{"compound": "anatase TiO2 with 1 C for Ti in 16 formula units", "system": "stress-free, space group P1, the ideal anatase cell's axes a ≤ b, single domain at 0 K and fixed strain", "method": "PBEsol", "remark": "the same calculation in r2SCAN+rVV10 missed its lab check; the cell is polar, so this may be a frozen ferroelectric's response", "permittivity between fields of ±1 MV/cm (along b)": 55.7, "polarization induced by 1 MV/cm (along b, in the stiffer sense) [μC/cm²]": 4.68, "energy density stored at 1 MV/cm (along b, in the stiffer sense) [J/cm³]": 2.30, "polarization induced by 1 MV/cm (along b, in the softer sense) [μC/cm²]": 5.01, "energy density stored at 1 MV/cm (along b, in the softer sense) [J/cm³]": 2.50}
{"compound": "LaLuO₃ with the perovskite structure", "system": "(111) film at +2% biaxial strain, space group P21/c, pseudocubic axes a ≤ b ≤ c, single domain at 0 K and fixed strain", "method": "PBEsol", "remark": "not checked against measurements", "permittivity between fields of ±1 MV/cm (normal to the film)": 33.0, "polarization induced by 1 MV/cm (normal to the film) [μC/cm²]": 2.84, "energy density stored at 1 MV/cm (normal to the film) [J/cm³]": 1.42}
{"compound": "perovskite-phase BaTiO₃ with 1 gallium and 1 tantalum co-substituted for titanium in every 8 formula units", "system": "lowest arrangement found, stress-free, space group Cm, pseudocubic axes a ≤ b ≤ c, single domain at 0 K and fixed strain", "method": "r2SCAN+rVV10 with PBEsol's Born charges and ε∞", "remark": "this method missed its lab check; seems to include a switch that may be irreversible; the cell is polar, so this may be a frozen ferroelectric's response", "permittivity between fields of ±1 MV/cm (along b)": 107, "polarization induced by 1 MV/cm (along b, in the stiffer sense) [μC/cm²]": 4.88, "energy density stored at 1 MV/cm (along b, in the stiffer sense) [J/cm³]": 2.33, "polarization induced by 1 MV/cm (along b, in the softer sense) [μC/cm²]": 13.97, "energy density stored at 1 MV/cm (along b, in the softer sense) [J/cm³]": 5.12}
{"compound": "anatase TiO₂/HfO₂ (100) superlattice", "system": "3 and 1 cation planes in turn, stress-free, space group P21/m, the ideal anatase cell's axes, single domain at 0 K and fixed strain", "method": "LDA", "remark": "the same calculation in r2SCAN+rVV10 missed its lab check", "permittivity between fields of ±1 MV/cm (normal to the layers)": 66.5, "polarization induced by 1 MV/cm (normal to the layers) [μC/cm²]": 5.80, "energy density stored at 1 MV/cm (normal to the layers) [J/cm³]": 2.79}
{"compound": "a (111) superlattice of perovskite CaTiO3 and CaHfO3", "system": "2 and 2 cation planes in turn, stress-free, space group Pc, pseudocubic axes a ≤ b ≤ c, single domain at 0 K and fixed strain", "method": "LDA", "remark": "the same calculation in r2SCAN+rVV10 missed its lab check; r2SCAN+rVV10 overestimates undoped CaTiO3's permittivity", "permittivity between fields of ±1 MV/cm (normal to the layers)": 50.3, "polarization induced by 1 MV/cm (normal to the layers, in the stiffer sense) [μC/cm²]": 4.33, "energy density stored at 1 MV/cm (normal to the layers, in the stiffer sense) [J/cm³]": 2.15, "polarization induced by 1 MV/cm (normal to the layers, in the softer sense) [μC/cm²]": 4.39, "energy density stored at 1 MV/cm (normal to the layers, in the softer sense) [J/cm³]": 2.19}
{"compound": "rutile TiO₂ codoped with 1 Nd_Ti and 1 Ta_Ti per 16 f.u.", "system": "lowest arrangement found, stress-free, space group Cm, the ideal rutile cell's axes a ≤ b, single domain at 0 K and fixed strain", "method": "LDA", "remark": "the same calculation in r2SCAN+rVV10 missed its lab check; the rutile cell is partly reconstructed; the rutile cell can't hold a distortion that may lower it; the cell is polar, so this may be a frozen ferroelectric's response; undoped rutile TiO2 comes out much too soft", "permittivity between fields of ±1 MV/cm (along b)": 188, "polarization induced by 1 MV/cm (along b, in the stiffer sense) [μC/cm²]": 15.87, "energy density stored at 1 MV/cm (along b, in the stiffer sense) [J/cm³]": 7.10, "polarization induced by 1 MV/cm (along b, in the softer sense) [μC/cm²]": 17.29, "energy density stored at 1 MV/cm (along b, in the softer sense) [J/cm³]": 7.45}
{"compound": "8-formula-unit BaTiO₃ perovskite supercell with 2 Y substituted for Ba and 2 Al for Ti", "system": "one quasi-random cell, stress-free, space group Cm, pseudocubic axes a ≤ b ≤ c, single domain at 0 K and fixed strain", "method": "PBEsol", "remark": "the same calculation in r2SCAN+rVV10 missed its lab check; the cell is polar, so this may be a frozen ferroelectric's response; its symmetry isn't settled", "permittivity between fields of ±1 MV/cm (along b)": 80.4, "polarization induced by 1 MV/cm (along b, in the stiffer sense) [μC/cm²]": 6.67, "energy density stored at 1 MV/cm (along b, in the stiffer sense) [J/cm³]": 3.19, "polarization induced by 1 MV/cm (along b, in the softer sense) [μC/cm²]": 7.39, "energy density stored at 1 MV/cm (along b, in the softer sense) [J/cm³]": 3.61}
{"compound": "perovskite-phase SrHfO₃ with 1 lanthanum and 1 sodium co-substituted for strontium in every 8 formula units", "system": "lowest arrangement found, stress-free, space group Pm, pseudocubic axes a ≤ b ≤ c, single domain at 0 K and fixed strain", "method": "r2SCAN+rVV10 with PBEsol's Born charges and ε∞", "remark": "not checked against measurements", "permittivity between fields of ±1 MV/cm (along c)": 27.9, "polarization induced by 1 MV/cm (along c, in the stiffer sense) [μC/cm²]": 2.33, "energy density stored at 1 MV/cm (along c, in the stiffer sense) [J/cm³]": 1.17}
{"compound": "8-formula-unit SrHfO₃ perovskite supercell with 1 Ge substituted for Hf", "system": "stress-free, space group P-1, pseudocubic axes a ≤ b ≤ c, single domain at 0 K and fixed strain", "method": "LDA", "remark": "not checked against measurements; functionals give different space groups", "permittivity between fields of ±1 MV/cm (along b)": 31.2, "polarization induced by 1 MV/cm (along b) [μC/cm²]": 2.67, "energy density stored at 1 MV/cm (along b) [J/cm³]": 1.33}
{"compound": "Ruddlesden-Popper Sr5Ti4O13 with 2 La for Sr and 2 Sc for Ti in 2 formula units", "system": "lowest arrangement found, stress-free, space group P-1, the ideal Ruddlesden-Popper cell's axes a ≤ b, single domain at 0 K and fixed strain", "method": "PBEsol", "remark": "the same calculation in r2SCAN+rVV10 missed its lab check", "permittivity between fields of ±1 MV/cm (along a)": 109, "polarization induced by 1 MV/cm (along a) [μC/cm²]": 9.54, "energy density stored at 1 MV/cm (along a) [J/cm³]": 4.03}
{"compound": "rock-salt BaO supercell with 4 of its 16 Ba atoms replaced by Ca", "system": "one quasi-random cell, stress-free, space group P1, pseudocubic axes a ≤ b ≤ c, single domain at 0 K and fixed strain", "method": "PBEsol", "remark": "not checked against measurements; the cell is polar, so this may be a frozen ferroelectric's response", "permittivity between fields of ±1 MV/cm (along a)": 52.8, "polarization induced by 1 MV/cm (along a, in the stiffer sense) [μC/cm²]": 4.22, "energy density stored at 1 MV/cm (along a, in the stiffer sense) [J/cm³]": 1.98, "polarization induced by 1 MV/cm (along a, in the softer sense) [μC/cm²]": 4.95, "energy density stored at 1 MV/cm (along a, in the softer sense) [J/cm³]": 2.48}
{"compound": "rock-salt CaO supercell with 1 of its 16 Ca atoms replaced by Zn", "system": "stress-free, space group Im-3m, pseudocubic axes a ≤ b ≤ c, single domain at 0 K and fixed strain", "method": "PBEsol", "remark": "not checked against measurements; functionals give different space groups", "permittivity between fields of ±1 MV/cm (along c)": 36.6, "polarization induced by 1 MV/cm (along c) [μC/cm²]": 3.15, "energy density stored at 1 MV/cm (along c) [J/cm³]": 1.21}